DFT results

| crystal | symmetry | system | theory | mean outward shift of the defect site's first shell of neighbours [Å] | largest shift of a host atom [Å] |
|---|---|---|---|---|---|
| Ba2Zn4InGe3 | P-4m2 | neutral Zn vacancy (site 1 of 3), 30-atom cell | DFT (r2SCAN) | 0.098 | 0.145 |
| ordered PbSn2S1.5Se1.5 | P3m1 | neutral S_Sn (site 4 of 4), supercell of 36 atoms | DFT-PBEsol | 0.170 | 0.782 |
| IrNi3Si4 | R3 | neutral V_Ir, supercell of 32 atoms | DFT (r2SCAN) | -0.095 | 0.245 |
| ordered GeS0.125Se0.75Te0.125 | P1 | neutral V_Se (site 1 of 6), supercell of 32 atoms | DFT-PBEsol | -0.599 | 3.071 |